{"compound": "gas-phase ligand-exchange reaction TaH(CH3)3Cl + SiH4 → TaH2(CH3)3 + SiH3Cl", "method": "ωB97X-D3(BJ)", "ΔS_rxn at 298 K and 1 bar [J/(mol K)]": 30.8, "ΔZPE_rxn [kJ mol⁻¹]": -5.1}
{"compound": "VOCl3 + SiH2Cl2 → V(SiH2ClO)Cl4 (addition, gas phase)", "method": "ωB97X-D3(BJ)", "ΔS_rxn at 298 K and 1 bar [J/(mol K)]": -159.9, "ΔZPE_rxn [kJ mol⁻¹]": 3.0}
{"compound": "gas-phase ligand-exchange reaction GeH4 + SiH2I2 → GeH3I + SiH3I", "method": "ωB97X-D3(BJ)", "ΔS_rxn at 298 K and 1 bar [J/(mol K)]": 11.8, "ΔZPE_rxn [kJ mol⁻¹]": 1.9}
{"compound": "gas-phase abstraction Rh(EtCp)(cod) + CH3 → Rh(cyclo[CH2CH2CHCHCH2CHCHCH])(EtCp) + CH4", "system": "cod: 1,5-cyclooctadiene", "method": "ωB97X-D3(BJ)", "ΔS_rxn at 298 K and 1 bar [J/(mol K)]": 4.4, "ΔZPE_rxn [kJ mol⁻¹]": 2.0}
{"compound": "gas-phase reaction Hf(CH3O)3Cp + cyclo[NHSiH2NHSiH2] → Hf(cyclo[NSiH2NHSiH2])(CH3O)2Cp + CH3OH", "system": "second reactant: a molecular model of a silazane ring of two Si; surface modeled: silicon nitride", "method": "ωB97X-D3(BJ)", "remark": "a structure keeps a stray imaginary mode", "ΔS_rxn at 298 K and 1 bar [J/(mol K)]": -9.3}
{"compound": "NbF5 + CH3CH2OH → Nb(CH3CH2O)F4 + HF (gas-phase protonolysis)", "method": "ωB97X-D3(BJ)", "ΔS_rxn at 298 K and 1 bar [J/(mol K)]": -8.1, "ΔZPE_rxn [kJ mol⁻¹]": -6.4}
{"compound": "gas-phase silylation MoHCp(CO)3 + Si2H6 → Mo(SiH3)Cp(CO)3 + SiH4", "method": "ωB97X-D3(BJ)", "ΔS_rxn at 298 K and 1 bar [J/(mol K)]": -27.4, "ΔZPE_rxn [kJ mol⁻¹]": 3.5}
{"compound": "the gas-phase abstraction Ru(C6H6)(chd) + F → Ru(cyclo[CH2CHCHCHCHCH])(C6H6) + HF", "system": "chd: 1,3-cyclohexadiene", "method": "ωB97X-D3(BJ)", "ΔS_rxn at 298 K and 1 bar [J/(mol K)]": 21.6, "ΔZPE_rxn [kJ mol⁻¹]": -11.9}
{"compound": "GaF3 + PH3 → Ga(PH2)F2 + HF (gas-phase protonolysis)", "method": "ωB97X-D3(BJ)", "ΔS_rxn at 298 K and 1 bar [J/(mol K)]": 9.4, "ΔZPE_rxn [kJ mol⁻¹]": 2.1}
{"compound": "gas-phase ligand-exchange reaction RuOF4 + SiH2I2 → RuOF3I + SiH2FI", "method": "ωB97X-D3(BJ)", "ΔS_rxn at 298 K and 1 bar [J/(mol K)]": 17.7, "ΔZPE_rxn [kJ mol⁻¹]": 0.3}
{"compound": "the gas-phase insertion TaH3Cp2 + GeH2 → TaH2(GeH3)Cp2", "method": "ωB97X-D3(BJ)", "ΔS_rxn at 298 K and 1 bar [J/(mol K)]": -154.7, "ΔZPE_rxn [kJ mol⁻¹]": 15.7}
{"compound": "gas-phase abstraction Mo(PhEt)2 + CH3 → Mo(cyclo[C(CH2CH2)CHCHCHCHCH])(PhEt) + CH4", "system": "PhEt: ethylbenzene", "method": "ωB97X-D3(BJ)", "ΔS_rxn at 298 K and 1 bar [J/(mol K)]": 5.6, "ΔZPE_rxn [kJ mol⁻¹]": 0.7}
{"compound": "SiH3N(CH3)2 + CH3CH(CH3)OH → SiH3OCH(CH3)2 + HN(CH3)2 (gas-phase protonolysis)", "method": "ωB97X-D3(BJ)", "ΔS_rxn at 298 K and 1 bar [J/(mol K)]": -2.2, "ΔZPE_rxn [kJ mol⁻¹]": 2.4}
{"compound": "gas-phase addition Mo((CH3)3CN)2Cl2 + NH3 → Mo((CH3)3CNH)((CH3)3CN)(NH2)Cl2", "method": "ωB97X-D3(BJ)", "ΔS_rxn at 298 K and 1 bar [J/(mol K)]": -165.7, "ΔZPE_rxn [kJ mol⁻¹]": 13.1}
{"compound": "gas-phase oxidative-addition pathway from Mo(C6H6)(CO)2 + Si2H6 to Mo(C6H6)(SiH3)2(CO)2", "method": "ωB97X-D3(BJ)", "remark": "the path may end in a higher isomer of the product", "ΔS_rxn at 298 K and 1 bar [J/(mol K)]": -174.9, "ΔZPE_rxn [kJ mol⁻¹]": 10.4}
{"compound": "Ga(CH3)2Cl + HCl → Ga(CH3)Cl2 + CH4 (gas-phase protonolysis)", "method": "ωB97X-D3(BJ)", "ΔS_rxn at 298 K and 1 bar [J/(mol K)]": -7.3, "ΔZPE_rxn [kJ mol⁻¹]": 9.4}
{"compound": "the gas-phase abstraction IrCl(CO)3 + SiH3 → Ir(CO)3 + SiH3Cl", "method": "ωB97X-D3(BJ)", "ΔS_rxn at 298 K and 1 bar [J/(mol K)]": 8.4, "ΔZPE_rxn [kJ mol⁻¹]": 6.2}
{"compound": "gas-phase abstraction Ti(N(CH3)2)2Cl2 + H → Ti(N(CH3)2)2Cl + HCl", "method": "ωB97X-D3(BJ)", "ΔS_rxn at 298 K and 1 bar [J/(mol K)]": 47.7, "ΔZPE_rxn [kJ mol⁻¹]": 11.1}
{"compound": "gas-phase abstraction Ru(dmbd)(CO)3 + F → Ru(CH3C(CH2)C(CH2)CH2)(CO)3 + HF", "system": "dmbd: 2,3-dimethylbutadiene", "method": "ωB97X-D3(BJ)", "ΔS_rxn at 298 K and 1 bar [J/(mol K)]": 22.0, "ΔZPE_rxn [kJ mol⁻¹]": -11.9}
{"compound": "the gas-phase protolysis Ti(CH3O)3Cl + CH3OH → Ti(CH3O)4 + HCl", "method": "ωB97X-D3(BJ)", "ΔS_rxn at 298 K and 1 bar [J/(mol K)]": -11.0, "ΔZPE_rxn [kJ mol⁻¹]": -12.6}
{"compound": "gas-phase reaction HCl + Si(OCH3)(OSiH3)3 → CH3OH + SiCl(OSiH3)3", "system": "second reactant: a molecular model of a methoxy group; surface modeled: silica", "method": "ωB97X-D3(BJ)", "ΔS_rxn at 298 K and 1 bar [J/(mol K)]": 14.1}
{"compound": "gas-phase abstraction Ru(CH3)Cp(CO)2 + O → Ru(CH2)Cp(CO)2 + OH", "method": "ωB97X-D3(BJ)", "ΔS_rxn at 298 K and 1 bar [J/(mol K)]": 38.8, "ΔZPE_rxn [kJ mol⁻¹]": -15.3}
{"compound": "gas-phase oxidative-addition pathway from IrCl3 + N2H4 to Ir(NH2)2Cl3", "method": "ωB97X-D3(BJ)", "ΔS_rxn at 298 K and 1 bar [J/(mol K)]": -201.2, "ΔZPE_rxn [kJ mol⁻¹]": 5.0}
{"compound": "GeH2Cl2 + H2 → GeH3Cl + HCl (gas-phase protonolysis)", "method": "ωB97X-D3(BJ)", "ΔS_rxn at 298 K and 1 bar [J/(mol K)]": 19.7, "ΔZPE_rxn [kJ mol⁻¹]": 6.9}